When the LiGaSe2 (11-20) surface [R3m, no. 160] (8.1 Å thick layer) is calculated with PBE, the mean NN distance is 2.388 angstrom, the geometric slab thickness excluding atomic radii is 7.125 angstrom and the minimum atomic pair distance r_min is 2.283 angstrom.